Within r2SCAN, Ag₂AlGeS₄ (space group I4̄) is found to have a per-atom electron population of the occupied Ag(4d) states of 9.8, a silver 4d band centre (filled states only, valence band top at zero) of -4.08 eV, a per-atom electron population of the occupied Al(3p) states of 1.6, a per-atom electron population of the occupied Ge(4s) states of 1.6, a germanium 4s band centre (filled states only, valence band top at zero) of -8.46 eV and a per-atom electron population of the occupied Ge(4p) states of 1.9.

Rb₂VO(P₂O₇) (space group P2₁2₁2₁) was studied in r2SCAN+U, where its per-atom electron population of the occupied O(2p) states equals 5.0 and its oxygen 2p band centre (filled states only, valence band top at zero) equals -3.92 eV.

Tm3Rh4Ge13 (space group Pm-3n) was studied in r2SCAN, where its per-atom electron population of the occupied Ge(4p) states equals 2.6 and its occupied Ge 4p band centre relative to EF equals -3.66 eV.

Within r2SCAN, Sc₅Mg₂Pd₂Ag (space group P4/mbm) is found to have a per-atom electron population of the occupied Sc(3d) states of 1.9, an occupied Sc 3d band centre relative to EF of -1.61 eV, a per-atom electron population of the occupied Pd(4d) states of 9.3, an occupied Pd 4d band centre relative to EF of -4.02 eV, a per-atom electron population of the occupied Ag(4d) states of 9.7 and an occupied Ag 4d band centre relative to EF of -5.57 eV.

Within r2SCAN, Sr2Pd5Ge4 (space group Cmce) is found to have a per-atom electron population of the occupied Pd(4d) states of 9.3, an occupied Pd 4d band centre relative to EF of -3.56 eV, a per-atom electron population of the occupied Ge(4s) states of 1.5, an occupied Ge 4s band centre relative to EF of -8.99 eV, a per-atom electron population of the occupied Ge(4p) states of 3.0 and an occupied Ge 4p band centre relative to EF of -3.39 eV.

Within r2SCAN+U, BaLa₄Mn₅O₁₅ (space group C2/m) is found to have a per-atom electron population of the occupied Ba(5p) states of 5.9, an occupied Ba 5p band centre relative to EF of -12.21 eV, a per-atom electron population of the occupied La(5d) states of 1.1, an occupied La 5d band centre relative to EF of -4.46 eV, a per-atom electron population of the occupied La(4f) states of 0.2 and an occupied La 4f band centre relative to EF of -3.50 eV.

Rb₈Au₂HgO (space group P1̄) was studied in r2SCAN, where its per-atom electron population of the occupied Rb(4p) states equals 6.0, its occupied Rb 4p band centre relative to EF equals -12.95 eV, its per-atom electron population of the occupied Au(5d) states equals 9.9, its occupied Au 5d band centre relative to EF equals -3.79 eV, its per-atom electron population of the occupied Hg(5d) states equals 10 and its occupied Hg 5d band centre relative to EF equals -7.77 eV.

Ba₃BP₃O₁₂ (space group Ibca) was studied in r2SCAN, where its per-atom electron population of the occupied O(2p) states equals 5.1 and its oxygen 2p band centre (filled states only, valence band top at zero) equals -2.74 eV.

ordered YMg₁.₅Zn₁.₅ (space group R3m) was studied in r2SCAN, where its per-atom electron population of the occupied Y(4d) states equals 3.2, its occupied Y 4d band centre relative to EF equals -1.86 eV, its per-atom electron population of the occupied Zn(3d) states equals 10 and its occupied Zn 3d band centre relative to EF equals -7.42 eV.

Within r2SCAN+U, FeTiIrO₆ (space group P3̄1c) is found to have a per-atom electron population of the occupied O(2p) states of 4.9 and an occupied O 2p band centre relative to EF of -4.18 eV.

Ba₆As₃IBr₂ (space group C2/m) was studied in r2SCAN+rVV10, where its per-atom electron population of the occupied Ba(5p) states equals 6.0, its barium 5p band centre (filled states only, valence band top at zero) equals -12.91 eV, its per-atom electron population of the occupied As(4s) states equals 1.8, its arsenic 4s band centre (filled states only, valence band top at zero) equals -8.29 eV, its per-atom electron population of the occupied As(4p) states equals 5.0 and its arsenic 4p band centre (filled states only, valence band top at zero) equals -0.35 eV.

C₁₀H₁₀AgBF₄N₄S (space group P2₁2₁2) was studied in r2SCAN+rVV10, where its per-atom electron population of the occupied F(2p) states equals 5.6 and its fluorine 2p band centre (filled states only, valence band top at zero) equals -4.25 eV.

Hf₃CN₂ (space group P3̄m1) was studied in r2SCAN, where its per-atom electron population of the occupied Hf(5d) states equals 2.5, its occupied Hf 5d band centre relative to EF equals -4.64 eV, its per-atom electron population of the occupied C(2p) states equals 3.4, its occupied C 2p band centre relative to EF equals -3.95 eV, its per-atom electron population of the occupied N(2p) states equals 4.2 and its occupied N 2p band centre relative to EF equals -5.67 eV.

FrRaBi (space group Pnma) was studied in r2SCAN+rVV10, where its per-atom electron population of the occupied Bi(6s) states equals 1.9, its bismuth 6s band centre (filled states only, valence band top at zero) equals -9.18 eV, its per-atom electron population of the occupied Bi(6p) states equals 4.8 and its bismuth 6p band centre (filled states only, valence band top at zero) equals -0.63 eV.

MnPd₂Sn₄ (space group R3̄m) was studied in r2SCAN, where its per-atom electron population of the occupied Mn(3d) states equals 5.5, its occupied Mn 3d band centre relative to EF equals -3.32 eV, its per-atom electron population of the occupied Pd(4d) states equals 9.3, its occupied Pd 4d band centre relative to EF equals -3.82 eV, its per-atom electron population of the occupied Sn(5s) states equals 1.5 and its occupied Sn 5s band centre relative to EF equals -7.34 eV.

Within r2SCAN, LaOsGe₃ (space group I4mm) is found to have a per-atom electron population of the occupied La(5d) states of 2.1, an occupied La 5d band centre relative to EF of -2.87 eV, a per-atom electron population of the occupied La(4f) states of 0.2, an occupied La 4f band centre relative to EF of -1.72 eV, a per-atom electron population of the occupied Os(5d) states of 7.2 and an occupied Os 5d band centre relative to EF of -2.64 eV.